boron orthophosphate (C222_1, No. 20) | evGW0 from r2SCAN | smallest direct gap from eigenvalue self-consistent GW0: 11.11 eV